Simulation summary

Formula  Symmetry  Method  Remark  Enthalpy of formation [eV per atom]
YScInN3  Imm2  DFT-PBEsol  -  -1.2
Mn-Fe-Pt-Ni compound MnFe2Pt4Ni5  Pmmm  DFT (r2SCAN)  doubtful: it includes the strain energy of another functional's geometry  -0.3
cesium iron manganese oxide (CsFeMnO4)  Cm  PBE+U  -  -1.7
Al2InP2As  Imm2  PET-MAD-S 1.6 (machine-learned potential)  -  -0.6
calcium ruthenium germanide (CaRu2Ge2)  I4/mmm  MACE-MPA-0 (machine-learned potential)  -  -0.5
ZrGeSi4N8  Pm  PET-OMat-S (machine-learned potential)  -  -0.9
PdPtTe2S2  Pm  DFT (LDA)  doubtful: it includes the strain energy of another functional's geometry  -0.4
Ti-Ga-Sn compound Ti6GaSn  P-6m2  SevenNet-l3i5 (machine-learned potential)  -  -0.4
Nb-Pt-Al compound Nb6PtAl  Pm-3  DFT-PBEsol  -  -0.3
Sc2Ge2Se5  P-3m1  DFT-PBE  doubtful: it includes the strain energy of another functional's geometry  -1.0
zirconium titanium sulfide (ZrTiS4)  R-3m  AM05  doubtful: it includes the strain energy of another functional's geometry  -1.1
zirconium platinum selenide (ZrPtSe4)  C2/m  PBE+D3(BJ)  -  -0.7
As2AlN3  R3  PET-OMat-S (machine-learned potential)  -  0.2
In5AsSb4  R3m  TPSS  doubtful: it includes the strain energy of another functional's geometry  -0.1
nickel zinc oxide (NiZn2O3)  Cm  DFT (r2SCAN)  not the ground state; doubtful: it includes the strain energy of another functional's geometry  -1.4
Sn2MoS2Se4  P-3m1  rev-vdW-DF2  -  -0.4